DFT-r2SCAN gives an O atom (bonded to 1 Ga and 3 Zn; 2.33 Å from the defect) at an O vacancy (charge 0; the missing O was bonded to 2 Ga and 3 Zn; nearest metals Zn at 1.7 Å, Ga at 1.7 Å, Ga at 2.3 Å, Zn at 2.4 Å and Zn at 2.5 Å) in amorphous InGaZnO4 of low density (5.53 g/cm³) (remark: not checked against measurements; a learned potential made the glass; with the core hole its sign may differ) an initial-state O 1s binding-energy shift (relative to its element's mean in the defect-free film) of 1.16 eV and an initial-state O 1s binding-energy shift (relative to the same atom without the defect) of 0.98 eV.